First-principles data

compound & system & theory & remark & number of broken back bonds per cell \\
\hline
initially bare Ru(10-10), after adsorbing 8.7 Cl per nm² & 0.92 nm² cell & r²SCAN+rVV10 & r2SCAN+rVV10's magnetism here may be an artefact & 0 \\
fluorinated anatase TiO$_{2}$(001) with 4.7 terminal F per nm², after adsorption of 0.8 HF per nm² & 1.28 nm² surface cell & r²SCAN+rVV10 & a rebuilt layer, which a real surface needn't reach & 1 \\
4H-SiC(0001) terminated by one H per top-layer Si atom, after adsorption of 6.1 HCl nm⁻² & 0.98 nm² surface cell & r²SCAN+rVV10 & a rebuilt layer, which a real surface needn't reach; on the hexagonally stacked one of this polytype's two terraces & 7 \\
surface obtained by adsorbing 10.0 HCl per nm² on bare a-HfO$_{2}$ & 1.20 nm² surface cell & r²SCAN+rVV10 & a rebuilt layer, which a real surface needn't reach; one patch of a glass that a learned potential made & 14 \\
(10-10) surface of GaN, capped with one OH per top-layer Ga and one H per top-layer N, after uptake of 2.0 HF per nm² & 0.99 nm² surface cell & r²SCAN+rVV10 & a rebuilt layer, which a real surface needn't reach & 5 \\